crystal  symmetry  case  theory  mean O–Al distance (defect O to 2 Al neighbours) [angstrom]  total magnetic moment (spin contribution) [μB]
wurtzite AlN  #186  Zr$_\text{Al}$–O$_\text{N}$ center, charge -2, C1 symmetry  r2SCAN  1.818  0